Calculated properties

Task: estimate the PBEsol result for Ga_Sn in Nb6IrSn (Pm-3, cubic) (on 1 of 4 sublattice sites).
Answer: density of states within about 0.4 eV of the Fermi energy 1.014 states/eV per atom